First-principles data

Formula & Space group & System & Theory & Remark & Result \\
\hline
Ni$_2$Al$_3$ & P-3m1 & free-standing [2-1-10] NW (diameter 1.08 nm), wire stoichiometry Al$_{16}$Ni$_{11}$, 27 atoms in the 1D unit cell, temperature 300 K, axial current flow & PBEsol on rescaled r²SCAN geometries & not checked against measurements & ballistic conductance (Fermi level shifted by -0.2 eV) 6.95 G₀; ballistic conductance (Fermi level shifted by -0.1 eV) 5.65 G₀; ballistic conductance (Fermi level shifted by +0.1 eV) 6.34 G₀; ballistic conductance (Fermi level shifted by +0.2 eV) 5.70 G₀ \\
WC & P-6m2 & free-standing [0001] NW (diameter 0.43 nm), wire stoichiometry W$_2$C$_2$, 4 atoms in the 1D unit cell, temperature 300 K, axial current flow & PBEsol on rescaled r²SCAN geometries & not checked against measurements; partly reconstructed from the ideal cut; a lower magnetic state may have been missed; another spin state competes & ballistic conductance 3.52 G₀; ballistic conductance per cross-sectional area 1.87 ×10¹⁵ S/m²; ratio to the bulk's ballistic conductance per area 7.63; ratio to the bulk's conductivity (at the same constant relaxation time) 7.93; share of the ballistic conductance in the majority spin channel 55 % \\
Ta$_2$N & P-3m1 & free-standing [0001] NW (diameter 1.02 nm), wire stoichiometry Ta$_{20}$N$_{10}$, 30 atoms in the 1D unit cell, temperature 300 K, axial current flow & PBEsol + non-self-consistent spin-orbit coupling on rescaled r²SCAN geometries & not checked against measurements; functionals differ widely on its moments; run without spin, though it may be magnetic & ballistic conductance 2.67 G₀; ballistic conductance per cross-sectional area 0.255 ×10¹⁵ S/m²; ratio to the bulk's ballistic conductance per area 0.297; ratio to the bulk's conductivity (at the same constant relaxation time) 0.0355 \\
Re & P6$_3$/mmc & free-standing [2-1-10] NW (diameter 0.45 nm), 3 atoms/cell, 300 K, I ∥ wire axis & PBEsol + non-self-consistent spin-orbit coupling on rescaled r²SCAN geometries & not checked against measurements; functionals differ widely on its moments & ballistic conductance 3.98 G₀; ballistic conductance per cross-sectional area 1.94 ×10¹⁵ S/m²; ratio to the bulk's ballistic conductance per area 2.00; ratio to the bulk's conductivity (at the same constant relaxation time) 1.57 \\